1. L12 Pt3In: DFT (LDA) bulk modulus B 245 GPa